According to TASK, interstitial H near the interface of monoclinic ZrO2(001) on amorphous SiO2 (6.8 Å into the amorphous SiO2 from interface 2, bonded to 1 O at charge +1, bonded to 1 Si at charge -1) (remark: one site in one model; its depth differs with its charge; the same calculation in HSE06 missed its lab check) has a transition level above valence band of monoclinic ZrO2 (+1/-1) of 3.89 eV.